DFT results

Q: What does r2SCAN+rVV10 give for CsLa3Pd2Te3 [P-3m1]?
A: The surface energy of the lowest termination of the easiest face is 0.47 J/m².

Q: What does r2SCAN give for ZrZn2Al(212) [P4/mmm]?
A: The work function is 4.05 eV.

Task: estimate the r2SCAN result for Mn5FeCr6N12 [P4/mmm].
Answer: bulk modulus 240 GPa

Q: What does HSE06 give for NaGaSb2 [P4_2/mnm]?
A: The computed least direct gap is 0.80 eV and the computed band gap with spin-orbit coupling is 0.57 eV.

Q: What does r2SCAN give for Ti5V4C6(100) [P2_1/m]?
A: The work function is 3.83 eV.

Task: estimate the r2SCAN result for YAg6F12 [R-3].
Answer: formation energy -1.90 eV per atom

Q: What does r2SCAN give for Y3CuSiSe7(10-11) [P6_3] (remark: may be polar)?
A: The surface energy is 0.67 J/m².

Q: What does HSE06, as a correction to r2SCAN+rVV10 give for Ge5O(AsO4)6(11-20) [R-3]?
A: The ionisation energy by HSE06 is 11.38 eV.